Mo2Si in I4/mcm was studied in r²SCAN (remark: without LO-TO splitting), where its highest optical phonon frequency at Γ equals 475 cm-1.
CoB in Cmcm was studied in optB88-vdW, where its N(E) within ~0.2 eV of EF equals 0.372 states/eV per atom and its Fermi-surface average of vF equals 3.069 10⁵ m/s.